Calculated properties

Formula, Space group, Case, Theory, Mean density of states in a window of roughly ±0.4 eV centred on EF [states/eV per atom]
TiMo₃S₅Se₃, Cm, "point defect As_Se (site 2 of 3), site fraction 1/6", DFT (r2SCAN), 0.473
NbMoN₂, P6̄m2, -, optB88-vdW, 0.441